crystal & symmetry & case & method & remark & result \\
\hline
wurtzite AlP & - & - & PET-MAD-S 1.6+D3(BJ) (machine-learned potential) & - & volume per atom 20.3 Å³/atom \\
monoclinic ordered CuIn$_{0.5}$Al$_{0.5}$O$_{2}$ & C2/m & (010) surface, 6.1 Å thin film & PBEsol & - & E$_{vac}$ − E$_{VBM}$ 4.74 eV \\
triclinic ordered Sb$_{2}$Te$_{2.5}$Se$_{0.5}$ & P1 & neutral hydrogen interstitial defect, calculated in a cell of 30 atoms & r²SCAN & - & theoretical highest occupied to lowest unoccupied eigenvalue gap 0.000 eV \\
In2CO & P3m1 & (11-20) surface, 7.4 Å film & PBE & doubtful: the gap is so narrow that the bands may be crossed or inverted & theoretical min. direct gap 0.161 eV \\
monoclinic AgAu$_{5}$ & C2/m & (110) surface, 5.4 Å thin film & PBEsol & - & surface energy 1.27 J/m^2 \\
monoclinic ordered Cd$_{0.75}$Hg$_{0.25}$Se$_{0.5}$S$_{0.5}$ & Pm & - & PBE & - & volume per atom 28.0 Å³/atom \\
monoclinic Ti$_{3}$SeS$_{2}$ & Cm & - & r²SCAN & doubtful & electronic density of states near the Fermi level (within about 0.2 eV) 0.161 states/eV per atom \\
cubic BiCoTi & F$\bar{4}$3m & (110) surface, 10.5 Å thin film & PBEsol & - & E$_{vac}$ − E$_{VBM}$ 4.24 eV \\